First-principles data

amorphous InGaZnO4 quenched at 270 K/ps, Ga atom (bonded to 5 O; to 4 O without the defect; 2.47 Å from the defect) at interstitial H (charge +1; as a hydroxyl; nearest metals Ga at 2.3 Å, Ga at 2.5 Å, In at 3.2 Å, Ga at 3.4 Å and In at 3.5 Å) / HSE06 on r2SCAN geometries (remark: such values missed their lab check; a learned potential made the glass; includes a lasting rearrangement of the glass) / quadrupole coupling C_Q of ⁷¹Ga 20.5 MHz